First-principles data

formula; space group; case; functional; remark; result
Ta; Im-3m; freestanding 1.17-nm-thick (110)-oriented thin film, 5 atomic layers, with 6.5 N atoms/nm² adsorbed in an ordered layer on the top face; r2SCAN meta-GGA; -; density of states at the Fermi energy per conductor atom 1.14 states/(eV atom)
Ni5Al3; Cmmm; Ni lattice sites left vacant at random, 6.2 per 100 lattice sites, or 10% of the Ni sites; DFT (PBEsol); a cell changed shape, which a film might not allow; density of states at the Fermi level 0.48 states/(eV atom)
CoSi2; Fm-3m; Si randomly substituted for Co, 5.8 per 100 lattice sites, or 17% of the Co sites; DFT (PBEsol); -; density of states at the Fermi level 0.28 states/(eV atom)
TaSi2; P6222; Si lattice sites left vacant at random, 5.8 per 100 lattice sites, or 9% of the Si sites; DFT (PBEsol); -; density of states at the Fermi level 0.34 states/(eV atom)